α-quartz SiO2, As-S pair (As_Si–S_O), charge 0, spin 1/2, about C1 symmetry, nucleus: As with 3 O at 1.75 to 1.79 Å and 1 S at 2.34 Å, part of the defect, 2.34 Å from the atom with the most spin; PBEsol on HSE06 geometries (remark: the isotropic part lacks core polarization; in a test radical the isotropic part was over 25% off the all-electron value); isotropic ⁷⁵As hyperfine coupling a 3256 MHz; axial ⁷⁵As hyperfine coupling b (A∥ = a + 2b) 48.4 MHz